formula & case & functional & remark & thermochemical threshold energy at 0 K [eV] \\
\hline
dissociative electron attachment to gas-phase TiCl2(OH) yielding Cl⁻ and TiCl(OH) & - & CCSD(T)//ωB97X-D3(BJ) & not checked against measurements & 1.25 \\
the gas-phase dissociative electron attachment e⁻ + CH2FCHF → CH2FCH⁻ (as loosely held pieces) + F & parent molecule: 1,2-difluoroethyl radical & CCSD(T)//ωB97X-D3(BJ) & not checked against measurements & 3.07 \\
gas-phase dissociative ionization e⁻ + CoCp(CO)(NH3) → CoCp(NH3) + CO⁺ + 2 e⁻ & - & ωB97M-V//ωB97X-D3(BJ) & not checked against measurements; the double hybrid and the other functionals disagree; a ground state's spin is unsure & 15.20 \\
gas-phase dissociative ionization e⁻ + AlMe(OMe)2 → Al(OMe)2 + CH3⁺ + 2 e⁻ & - & CCSD(T)//ωB97X-D3(BJ) & not checked against measurements & 13.41 \\
the gas-phase dissociative ionization e⁻ + W(PF3)3 → W(PF3)2⁺ + PF3 + 2 e⁻ & - & r²SCAN-D4//ωB97X-D3(BJ) & not checked against measurements; a ground state's spin is unsure & 10.14 \\
gas-phase dissociative ionization e⁻ + BH3(PMe3) → BH3⁺ + PMe3 + 2 e⁻ & - & B2GP-PLYP-D3(BJ)//ωB97X-D3(BJ) & not checked against measurements & 13.46 \\
gas-phase dissociative electron attachment e⁻ + ZrF4(NMe3) → ZrF3(NMe3) + F⁻ & - & B2GP-PLYP-D3(BJ)//ωB97X-D3(BJ) & not checked against measurements & 3.44 \\
gas-phase dissociative ionization e⁻ + RhCp(NMe3) → RhCp + NMe3⁺ + 2 e⁻ & - & r²SCAN-D4//ωB97X-D3(BJ) & not checked against measurements & 8.77 \\
gas-phase DI process e⁻ + H3PO3 → 2e⁻ + HOPHO⁺ + OH & parent molecule: phosphonic acid & PBE0-D3(BJ)//ωB97X-D3(BJ) & not checked against measurements & 13.27 \\
electron-impact ion-pair formation from gas-phase TeHF giving TeH⁺ and F⁻ & - & CCSD(T)//ωB97X-D3(BJ) & not checked against measurements & 9.06 \\
gas-phase DI channel e⁻ + TiCl4(CO) → 2e⁻ + TiCl3(CO)⁺ + Cl & - & r²SCAN-D4//ωB97X-D3(BJ) & not checked against measurements & 11.45 \\
gas-phase dissociative ionization e⁻ + Se(vinyl)Cl → SeCl + C2H3⁺ + 2 e⁻ & - & CCSD(T)//ωB97X-D3(BJ) & not checked against measurements & 11.66 \\
gas-phase ion-pair formation e⁻ + c-C4H8 → C4H7⁺ (SMILES [CH]1CCC1) + H⁻ + e⁻ & parent molecule: cyclobutane & ωB97M-V//ωB97X-D3(BJ) & not checked against measurements & 10.28 \\
the gas-phase dissociative electron attachment e⁻ + EtCp → C5H4 (SMILES [C]1C=CC=C1) + C2H5⁻ & parent molecule: ethylcyclopentadienyl radical & B2GP-PLYP-D3(BJ)//ωB97X-D3(BJ) & not checked against measurements & 4.72 \\
gas-phase dissociative electron attachment e⁻ + SiBr(NMe2)3 → SiBr(NMe2)2⁻ + NMe2 & - & PBE0-D3(BJ)//ωB97X-D3(BJ) & not checked against measurements & 2.30 \\
gas-phase dissociative ionization e⁻ + Ti(NH2)2(NMe2) → Ti(NH2)(NMe2)⁺ + NH2 + 2 e⁻ & - & r²SCAN-D4//ωB97X-D3(BJ) & not checked against measurements & 10.03 \\
gas-phase dissociative ionization e⁻ + tBuNHNH2 → (CH3)3CNNH2⁺ + H + 2 e⁻ & parent molecule: tert-butylhydrazine & CCSD(T)//ωB97X-D3(BJ) & - & 9.95 \\
gas-phase ion-pair formation e⁻ + SiH2(SMe2) → SiH(SMe2)⁺ + H⁻ + e⁻ & - & ωB97M-V//ωB97X-D3(BJ) & not checked against measurements & 8.67 \\
gas-phase dissociative ionization e⁻ + SiMe2(iPr) → SiMe2⁺ + iPr + 2 e⁻ & - & r²SCAN-D4//ωB97X-D3(BJ) & not checked against measurements & 9.89 \\
the gas-phase dissociative electron attachment e⁻ + SbCl2(SMe) → SbCl2 + SMe⁻ & - & r²SCAN-D4//ωB97X-D3(BJ) & not checked against measurements & 0.76 \\
gas-phase dissociative electron attachment e⁻ + GaMeI2 → GaMeI + I⁻ & - & B2GP-PLYP-D3(BJ)//ωB97X-D3(BJ) & not checked against measurements & 0.21 \\
reaction HCN(g) + e⁻ → N⁺(g) + CH⁻(g) + e⁻ & parent molecule: hydrogen cyanide & B2GP-PLYP-D3(BJ)//ωB97X-D3(BJ) & not checked against measurements & 22.92 \\
gas-phase dissociative ionization e⁻ + SnMe(NH2)2 → SnMe(NH2) + NH2⁺ + 2 e⁻ & - & r²SCAN-D4//ωB97X-D3(BJ) & not checked against measurements & 12.72 \\
electron-impact ion-pair formation from gas-phase SiHClI2 giving SiHI2⁺ and Cl⁻ & - & CCSD(T)//ωB97X-D3(BJ) & not checked against measurements & 8.26 \\
NH2⁻ formation from gaseous In(NH2)3 by electron-induced ion-pair dissociation, leaving In(NH2)2⁺ & - & B2GP-PLYP-D3(BJ)//ωB97X-D3(BJ) & not checked against measurements & 9.01 \\
gas-phase DI channel e⁻ + SbF2Cl → 2e⁻ + SbFCl⁺ + F & - & PBE0-D3(BJ)//ωB97X-D3(BJ) & not checked against measurements & 13.14 \\
gas-phase ion-pair formation e⁻ + Co(EtCp)H → Co(EtCp)⁺ + H⁻ + e⁻ & - & ωB97M-V//ωB97X-D3(BJ) & not checked against measurements & 8.76 \\
gas-phase dissociative electron attachment e⁻ + SnEt2Cl → SnEtCl + C2H5⁻ & - & B2GP-PLYP-D3(BJ)//ωB97X-D3(BJ) & not checked against measurements & 1.52 \\
the gas-phase dissociative ionization e⁻ + Se(OEt)2 → Se(OEt)⁺ + OEt + 2 e⁻ & - & CCSD(T)//ωB97X-D3(BJ) & not checked against measurements; a structure keeps a stray imaginary mode & 11.08 \\
gas-phase dissociative ionization e⁻ + AsH2(OSiMe3) → AsH2⁺ + OSiMe3 + 2 e⁻ & - & r²SCAN-D4//ωB97X-D3(BJ) & not checked against measurements & 12.87 \\
gas-phase dissociative electron attachment e⁻ + Se(NEtMe)(OH) → Se(NEtMe) + OH⁻ & - & B2GP-PLYP-D3(BJ)//ωB97X-D3(BJ) & not checked against measurements & 0.77 \\
the gas-phase dissociative electron attachment e⁻ + MoCp2F2 → MoCpF2 + Cp⁻ & - & r²SCAN-D4//ωB97X-D3(BJ) & not checked against measurements; a ground state's spin is unsure & 0.77 \\